BeAlB4(010) slab in #63
functional: r²SCAN+rVV10
surface formation energy: 1.48 J/m2

Ba3Sb2 in Fddd, (103) surface
functional: r2SCAN meta-GGA
surface formation energy: 0.31 J/m2

Sn3Ta4O13(11-20) slab in #146
functional: r2SCAN meta-GGA
surface formation energy: 0.97 J/m2

Sc4SbTeBr4(001) slab in #10
functional: r2SCAN meta-GGA
surface formation energy: 0.02 J/m2

YSbO4(10-1) slab in #13
functional: r2SCAN meta-GGA
surface formation energy: 1.24 J/m2

TiAgIn(211) slab in #216
functional: r2SCAN meta-GGA
remark: may be polar
surface formation energy: 0.97 J/m2

V3MoN4(11-20) slab in #187
functional: r2SCAN meta-GGA
surface formation energy: 3.26 J/m2

Bi4PdTe3(10-17) slab in #160
functional: r²SCAN+rVV10
surface formation energy: 0.46 J/m2

Li4CuGa2 in R-3m, (11-20) surface
functional: r2SCAN meta-GGA
surface formation energy: 0.87 J/m2

Ca2Mg2Cu6Zn9(11-23) slab in #166
functional: r2SCAN meta-GGA
surface formation energy: 1.13 J/m2

Na5LiAl2F12 in R3, (0001) surface
functional: r2SCAN meta-GGA
remark: perhaps lowered by a distortion
surface formation energy: 0.61 J/m2

half-Heusler LiCaP(111) slab in #216
functional: r2SCAN meta-GGA
remark: may be polar
surface formation energy: 0.73 J/m2

YW4C4(130) slab in #87
functional: r2SCAN meta-GGA
surface formation energy: 2.14 J/m2

V2O5(110) slab in #5
functional: r²SCAN+rVV10
remark: perhaps lowered by a distortion
surface formation energy: 0.70 J/m2

Pb2FeOsO6(103) slab in #107
functional: r2SCAN meta-GGA
remark: may be polar
surface formation energy: 1.12 J/m2

Pt4Ge3Sb2Te3(010) slab in #2
functional: r²SCAN+rVV10
surface formation energy: 0.97 J/m2

Ag3CdIn4(122) slab in #38
functional: r²SCAN+rVV10
surface formation energy: 0.64 J/m2

FeNbO4 in P-421m, (110) surface
functional: r2SCAN meta-GGA
surface formation energy: 0.66 J/m2

Ba2Sc2O5(010) slab in #55
functional: r2SCAN meta-GGA
surface formation energy: 0.78 J/m2

InAl4Sb5(100) slab in #82
functional: r²SCAN+rVV10
surface formation energy: 0.83 J/m2

OF(11-1) slab in #5
functional: r²SCAN+rVV10
remark: may be polar
surface formation energy: 0.18 J/m2

Li2CaTiO4(001) slab in #121
functional: r2SCAN meta-GGA
remark: may be polar
surface formation energy: 2.02 J/m2

Hf3Sb2O9(001) slab in #5
functional: r2SCAN meta-GGA
surface formation energy: 0.07 J/m2

Zn6Sn3P8 in P-4m2, (100) surface
functional: r2SCAN meta-GGA
surface formation energy: 0.76 J/m2